[PBE] AgAuF₈ (space group C2/c): net magnetization = 0.0 μ_B/atom
[r2SCAN] TiOF₂ (space group P-6m2): cell volume per atom = 15 Å³/atom